Computed values

Within LAK on r2SCAN geometries, an O atom (bonded to 1 In and 3 Ga; 2.93 Å from the defect) at interstitial H (charge -1; as H on metal; nearest metals Ga at 1.5 Å, Zn at 2.5 Å, In at 2.6 Å, Zn at 2.9 Å and In at 3.3 Å) in amorphous phase of InGaZnO<sub>4</sub> (270 K/ps quench) (remark: such values missed their lab check; a learned potential made the glass; usually not the lowest form at this charge) is found to have an electric quadrupole coupling constant C_Q of the O-17 nucleus of 2.12 MHz.